Simulation summary

## reaction RhCl(PF3)2* + Al* → Rh(PF3)2* + AlCl* on Rh(211) precovered with 5.6 Al per nm², in-plane cell area 1.78 nm²
rev-vdW-DF2 results
d(Rh–Cl) at the transition state for the bond being cleaved: 2.81 Å
length of the forming Cl-Al bond in the transition state: 3.30 Å
modulus of the imaginary harmonic frequency of the transition structure on a rigid slab: 22 cm^-1
net QTAIM charge on the adsorbate in the transition state: -0.15 e
zero-point vibrational energy correction to the forward reaction barrier: -0.01 eV